First-principles data

## monoclinic Nb6C5H [C2/m]
r2SCAN meta-GGA results
compression modulus: 261 GPa

## hexagonal WCaN2 [P63/mmc]
r2SCAN meta-GGA results
compression modulus: 250 GPa